DFT results

## Sc2Y2GaN5 (R-3m)
PBEsol results
remark: doubtful
mean electronic relative permittivity: 11.40
long-wavelength refractive index (mean over directions): 3.377

## Ba₂SnOS₃ (Immm)
PBEsol results
remark: doubtful
mean electronic relative permittivity: 6.625
long-wavelength refractive index (mean over directions): 2.574